the Bethe-Salpeter equation (on r²SCAN's bands) gives KBS2 (R-3c) a total oscillator strength f<sub>tot</sub> of the first bright exciton of 0.65 per nm³, a ΔE<sub>ST</sub> of 185.3 meV, an oscillator strength of the first bright exciton along its strongest polarization direction of 1.0 per nm³, a BSE binding energy of the lowest singlet exciton of 1.305 eV, a first bright exciton energy above S<sub>1</sub> of 752 meV and an energy difference ΔE between the first non-dark singlet state and the lowest singlet state of 0.000 meV.
the Bethe-Salpeter equation (on r²SCAN's bands) predicts that RbZrS<sub>2</sub>F (P2<sub>1</sub>/m) has a total oscillator strength f<sub>tot</sub> of the first bright exciton of 1.65 per nm³, a ΔE<sub>ST</sub> of 82.9 meV, an oscillator strength of the first bright exciton along its strongest polarization direction of 5.0 per nm³, a BSE binding energy of the lowest singlet exciton of 0.703 eV, a first bright exciton energy above S<sub>1</sub> of 271 meV and an energy difference ΔE between the first non-dark singlet state and the lowest singlet state of 271 meV.